Calculated properties

* loss of one H atom from adsorbed CHCHCHCHCCH2C to the Ir(100) surface, leaving CHCCHCHCCH2C* and H*: RPBE//rev-vdW-DF2 activation barrier relative to the adsorbed reactant 0.09 eV
* CHC* dissociation to C2* + H* on O/Ru(10-15) with 8.9 O atoms/nm², lateral cell area: 1.35 nm²: rev-vdW-DF2 (remark: this method missed its lab check on clean surfaces' barriers; the layer rearranges into a higher form than its reference, and a lower one may exist; the search may have missed a lower arrangement of the layer) activation barrier relative to the adsorbed reactant 0.88 eV, E_a of the reverse step, with the products adsorbed apart as the reference 0.18 eV, change in transition-state energy from the clean surface, with both energies relative to the gas 1.22 eV
* adsorbed CH3CH2I → adsorbed CH3CHI + adsorbed H on Rh(111) bearing 2.5 Me-amd ligands per nm², 1.57 nm² cell, Me-amd: N,N'-dimethylacetamidinate: RPBE//rev-vdW-DF2 (remark: the barrier may be too high, as the path starts above the reactants' lowest state; the reactant is unbound in this method, so this means little) activation barrier relative to the adsorbed reactant 1.84 eV